[r2SCAN+rVV10] Ag1 Cd2 Ga1 S4 (space group I-42m): density = 4.77 g/cm³, energy above competing phases = 1 meV/atom, cohesive energy = 3.35 eV/atom [observed: Ag1 Cd2 Ga1 S4 (orthorhombic): density = 4.7557 g/cm³ (X-ray density from lattice parameters)]
[r2SCAN+rVV10] defect chalcopyrite HgAl2Te4, neutral aluminum-site vacancy (V_Al), Al-rich: formation energy = 2.89 eV